First-principles data

We ran r²SCAN on Hf2NiGe (space group P21/m, No. 11) and found that its net magnetic moment is 0.00 μB/atom.
We ran r2SCAN+rVV10 on Cu2HgSiTe2Se2 (space group Fmm2, No. 42) (temperature: 300) and found that its lattice thermal conductivity along c at 300 K by the Boltzmann equation in r2SCAN is 0.83 W/(m K).
We ran r²SCAN on Sc2Fe3Si (space group P63/mmc) and found that its volume is 14.5 Å³/atom.
When NdVO3 (space group P21/m, No. 11) is calculated with harmonic phonons in HSE06 (with PBEsol+U's Born charges), the mean phonon frequency by HSE06 is 336 cm⁻¹, the zero-point energy by HSE06 is 62.4 meV per atom, the lowest phonon among the waves that double the cell (negative if imaginary) by HSE06 is 69 cm⁻¹, the top of the phonon spectrum by HSE06 is 712 cm⁻¹, the root-mean-square displacement of O along one axis at 0 K by HSE06 is 0.0551 Å and the mean force constant of O by HSE06 is 178 N/m.
We ran DD-r2SCANH with spin-orbit coupling on ZnInAsTe (space group R3m) and found that its excess of the least direct gap over the band gap by DD-r2SCANH is 0.00 eV.
When NbO(PO4) (space group P4/n, No. 85) is calculated with r²SCAN, the formation energy is -2.69 eV/atom.
We ran r2SCAN+rVV10 on In3Se2S2 (space group C2/m, No. 12) and found that its volume is 23.5 Å³/atom.
We ran r²SCAN on ZnTe (temperature: 300, grain: 20) and found that its lattice thermal conductivity along c at 300 K by the Boltzmann equation in r2SCAN is 19.11 W/(m K). Experiment gives it a thermal conductivity of 0.18 W/(cm K), or 18 W/(m K) (cubic, 300 K).